First-principles data

SevenNet-0 (machine-learned potential) predicts that HfZrCSe (space group R3m) has a bulk modulus of 139 GPa. PBEsol gives SrAgSi (space group P63/mmc) a DOS within ~0.2 eV of EF of 0.860 states/eV per atom, a Hill-averaged shear modulus GH of 26.06 GPa, a VRH-averaged elastic modulus E of 67.89 GPa, an elastic constant C11 of 108.7 GPa, an elastic constant C12 of 61.08 GPa and an elastic constant C13 of 33.99 GPa. mBJ predicts that InGa2P2As (space group Imm2) has a calculated direct band gap of 1.654 eV. PET-OMAD-S (machine-learned potential) gives yttrium indium gallium nitride (YIn6GaN8) (space group P3m1, No. 156) an elastic constant C44 of 25.04 GPa, a Poisson's ratio νH in the Hill approximation of 0.366, a longitudinal wave speed cL in a polycrystal of 5.256 km/s, a speed of sound (shear waves, polycrystal) of 2.413 km/s and a Debye temperature from elastic wave velocities of 326.1 K. PBEsol gives TaNbSi2C4 (space group P3m1, No. 156) (remark: doubtful: the average over energy may be far from the value at the Fermi level itself, and can even change the other way) a DOS within ~0.2 eV of EF of 0.317 states/eV per atom. PBEsol predicts that LN-type ZnTiO3 (-3% uniaxial strain along [0001]) (remark: without LO-TO splitting) has a highest phonon wavenumber at q = 0 (without LO–TO splitting) of 772 cm-1. PET-OMAD-S (machine-learned potential) gives SrLa2Se4 (space group Fd-3m) a min. optical phonon freq. at Γ (imag. as negative) of -40.77 cm-1. PET-OMAD-S (machine-learned potential) gives the Cd-La-Ag compound CdLaAg2 (space group R-3m, No. 166) a V/N of 23.4 Å^3/atom.